r2SCAN+rVV10 predicts that tricarbonyl(trimethylenemethane)ruthenium adsorbed on a full inhibitor layer of benzotriazole (bound by benzotriazole → C6H4N3* + ½ H2; 4.7 per nm²) on clean Cu(111) surface (1.48 nm² cell) has a d_min(C_molecule–H_inhibitor) of 2.68 angstrom, a Ru height of the precursor above the pristine layer's top heavy atom of 3.4 angstrom and a total Bader charge of the adsorbed molecule of -0.01 e. r2SCAN+rVV10 gives originally adsorbate-free amorphous InGaZnO₄ following an uptake of 1.7 HF per nm² (1.16 nm² cell) (remark: a rebuilt layer, which a real surface needn't reach; from a provisional projection; one patch of a glass that a learned potential made) a mean ICOHP of the intact back bonds to Ga, In before the modification (surface O bonded to 1 H of the added atoms) of -6.50 eV and a mean ICOHP of the intact back bonds to Ga, In after the modification (surface O bonded to 1 H of the added atoms) of -5.38 eV. ωB97X-D3(BJ) predicts that gaseous SiPhF2⁺ (singlet, cation of: difluoro(phenyl)silicon) has a zero-point energy of 2.693 eV. CCSD(T)//ωB97X-D3(BJ) gives the ionizing collision of an electron with a free AlH(OH₂) molecule producing Al(OH₂) + H⁺ + 2e (remark: not checked against measurements; a structure keeps a stray imaginary mode) a thermochemical onset at 0 K of 16.71 eV. ωB97M-V//r2SCAN+rVV10 gives tricarbonyl(trimethylenemethane)ruthenium adsorbed on a full inhibitor layer of (3-aminopropyl)triethoxysilane (bound by APTES + H* → SiC7H18NO2* + C2H6O; 1.4 per nm²) on amorphous SiO₂ with 4.1×10¹⁴ OH/cm² (1.45 nm² cell) (remark: not checked against measurements; one patch of a glass that a learned potential made; the slab has a lower form) an adsorption energy of the intact molecule, negative when bound of -0.67 eV. optB88-vdW//rev-vdW-DF2 predicts that dissociation of adsorbed TiI₄ into TiI₃* and I* on Al-terminated Al₃Ti(110) (remark: this method puts whole depositions too far uphill) has a surface reaction energy ΔE, each adsorbate in its own cell of -0.08 eV. r2SCAN+rVV10 predicts that the etch step (*Ge)2(*GeH)SiH + HF(g) → (*Ge)2SiHF + *GeH2 (HF breaking the Si-Ge dimer bond) on 2×1-reconstructed Si₀.₅Ge₀.₅(100) surface, one H per dimer atom (at a site where one Si atom starts bonded to H at 1.49, Ge at 2.38, Ge at 2.39, Ge at 2.44 Å, 1.22 nm² cell) (remark: one random arrangement of the alloy) has a ZPE(TS) − ZPE(adsorbed state) of -0.06 eV, a change in zero-point energy from the separated reactants to the transition state of -0.02 eV, a zero-point energy change upon adsorption prior to reaction of 0.04 eV and a zero-point vibrational energy correction to the reaction energy, separated reactants to product of 0.03 eV. optB88-vdW//rev-vdW-DF2 predicts that CH₂CC adsorbate on NiSi₂(111), Si-terminated (remark: the same calculation in rev-vdW-DF2 missed its lab check) has a ΔE_form (ref. CH₄(g) and H₂(g)) of 4.50 eV.